Simulation summary

CaZn2P2 (P-3m1) by r²SCAN => calculated least direct gap 1.43 eV
Mg2HgCdS4 (I-42m) by G0W0 from r²SCAN (with r²SCAN's spin-orbit coupling added) => calculated least direct gap by G0W0 with spin-orbit coupling 3.11 eV, calculated excess of the least direct gap over the band gap by G0W0 with spin-orbit coupling 0.00 eV
AgBi7Sb24Se48 (Cm) by r²SCAN+rVV10 => bulk modulus 27 GPa
LiCrTiO4 (P4322) by r²SCAN => shear modulus 75 GPa, Young's modulus 192 GPa
Ti4Hg2N (Fd-3m), (110) surface by r²SCAN+rVV10 => work function 3.8 eV
β-FeSi2 by r²SCAN+rVV10 => magnetic moment 0.0 μB/atom
Hf2Si (I4/mcm), neutral Hf-site vacancy by r²SCAN => change of the net moment by a vacancy 0.00 μB
CaLaAl (P63/mmc), (11-24) surface by r²SCAN => surface energy 0.9 J/m2
YNi4In6 (P-6m2), (11-20) slab, spin polarisation off by r²SCAN => work function 4.2 eV
CdMnI4 (C2/m) by r²SCAN+rVV10 => electrons' distance to the next band at their edge 0.81 eV, holes' least distance to the next band, among the states near their edge 0.05 eV, hole mass in the lightest direction 0.40 mₑ, hole mass in the heaviest direction 9.25 mₑ, distance from the holes' edge to the other spin's 0.50 eV, holes' distance to the next band at their edge 0.11 eV
Ag2InGaS4 (I-4) by the study of doping limits (r²SCAN, against HSE06's band edges) => n-type doping limit below the conduction-band bottom 0.184 eV
Ag2InGaO4 (P2/m), (11-1) slab, slab: large by the study of adsorption in HSE06+D4 (starting from r²SCAN's structures) => adsorption energy of CO by HSE06+D4 -0.36 eV
DyNiSn4 (Cmmm), (130) slab by r²SCAN => adsorption energy of H by r2SCAN -0.21 eV, adsorption energy of O by r2SCAN -1.52 eV, adsorption energy of H less that of O by r2SCAN 1.32 eV
Ir3Al4 (R-3m), (01-15) surface by r²SCAN => work function 4.8 eV
TiSnO4 (I41md), (100) slab by r²SCAN => ionization potential 7.9 eV
Cu2C3S3 (P-1) by r²SCAN => magnetic moment 0.0 μB/atom
Cu2B2Se3S (C2) by r²SCAN => density 5.38 g/cm³, energy above competing phases 43 meV/atom, cohesive energy 4.08 eV/atom
Ca3SbN (Pm-3m), temperature: 300, doping: 20 by r²SCAN => complexity factor with 10²⁰ electrons per cm³ at 300 K 2.0, ratio of the best axis's peak power factor with electrons at 300 K to the worst axis's at that doping 1.0, complexity factor with 10²⁰ holes per cm³ at 300 K 1.3, ratio of the best axis's peak power factor with holes at 300 K to the worst axis's at that doping 1.0
Ca2Ga2O2Se3 (P-3m1) by PBE0 => calculated band gap 1.4 eV
Co2In2GeO8 (C2/m) by r²SCAN => volume 11 Å³/atom
ordered Hf0.25Zr0.75O2 (P-1) by r²SCAN (on a learned potential's structures, which DFT didn't relax again where its forces were small, with any size correction from that potential's own relaxations) => migration barrier for interstitial Cu along the easiest path 1.734 eV
Sc2NiGa3 (Cm) by r²SCAN => magnetic moment 0.0 μB/atom
Ca5Pb2SbBr16 (P1) by HSEsol => volume 36 Å³/atom
Ba8La4O11N (Pmm2) by r²SCAN => calculated band gap 0.0 eV